Compound	Space group	Theory	Density of states within about 0.4 eV of the Fermi energy [states/eV per atom]	Voigt–Reuss–Hill shear modulus [GPa]	E_Hill [GPa]	Highest zone-center phonon frequency of the computed cell [cm^-1]	Energy of mixing ΔE_mix (reference states: Hf6GaSb2 and Zr6GaSb2, both in space group P-62m) [meV per atom]	Poisson's ratio νH in the Hill approximation
GaZr2Hf4Sb2	No. 38	DFT (PBEsol)	0.406	66.31	169.7	270.5	-27.09	0.279